Calculated properties

optB86b-vdW predicts that monoclinic ordered Sc₀.₂In₀.₄Al₀.₂Ga₀.₂N (Cm) (remark: doubtful: it includes the strain energy of another functional's geometry) has an energy relative to the composition-weighted average of ScIn₂Ga₂N₅ and ScIn₂Al₂N₅ in their Cm forms of 0.426 meV atom⁻¹.